| crystal | symmetry | system | theory | remark | result |
|---|---|---|---|---|---|
| monoclinic HfO₂ | #14 | Ti_Hf–Liᵢ center, charge 0, spin 1/2, about C1 symmetry, nucleus: O with 1 Ti at 2.02 Å and 2 Hf at 2.03 Å, 2.02 Å from the atom with the most spin | r²SCAN on HSE06 geometries | in a test radical the isotropic part was over 25% off the all-electron value | isotropic hyperfine interaction with the oxygen-17 nucleus 0.50 MHz; anisotropic part b of the ¹⁷O hyperfine interaction (A∥ = a_iso + 2b) -2.15 MHz |
| alpha-Al₂O₃ | #167 | La_Al–Zr_Al center, charge 0, spin 1/2, about C3 symmetry, nucleus: O with 4 Al at 1.85 to 1.99 Å, 3.47 Å from the atom with the most spin, mean of 3 alike | DD-PBE0 on HSE06 geometries | - | isotropic hyperfine interaction with the oxygen-17 nucleus -1.37 MHz; anisotropic part b of the ¹⁷O hyperfine interaction (A∥ = a_iso + 2b) -0.42 MHz; nuclear quadrupole coupling constant of ¹⁷O 2.24 MHz; spin density integrated over the atom's Voronoi cell 0.006 electrons |
| monoclinic O₂Zr | #14 | Te_O, charge +1, spin 1/2, on the O site with 3 Zr at a mean 2.09 Å, about C1 symmetry, nucleus: O with 4 Zr at 2.18 to 2.30 Å and 1 O at 2.51 Å, 2.88 Å from the atom with the most spin | DFT-HSE06 | this charge is never the stable one | isotropic hyperfine interaction with the oxygen-17 nucleus -27.8 MHz; anisotropic part b of the ¹⁷O hyperfine interaction (A∥ = a_iso + 2b) -6.85 MHz; spin density integrated over the atom's Voronoi cell 0.053 electrons; site-projected net spin of s character (PAW sphere) 0.003 electrons; PAW-sphere p spin population of the atom 0.034 electrons |